Calculated properties

Within r2SCAN+rVV10, a Br atom (bonded to 2 Ru of the surface; one of 2 alike) of reacted Br2 (split into 2 × Br (on Ru)) on clean RuAl(110) (adsorbate coverage of 1.00 per nm²) (remark: other products may be lower) is found to have a shortest Br–Ru bond length to the surface of 2.54 angstrom, a longest adsorbate–surface Br–Ru bond of 2.55 angstrom and a height h above the top non-H atom of the adsorbate-free slab of 2.1 angstrom.

A Br atom (bonded to 3 Ru of the surface; one of 3 alike) of reacted SiBr4 (split into BrSi (on Ru) and 3 × Br (on Ru)) on adsorbate-free Ru(0001) (adsorbate coverage of 0.99 per nm²) was studied in r2SCAN+rVV10 (remark: other products may be lower), where its shortest Br–Ru bond length to the surface equals 2.58 angstrom, its longest adsorbate–surface Br–Ru bond equals 2.60 angstrom and its height h above the top non-H atom of the adsorbate-free slab equals 2.1 angstrom.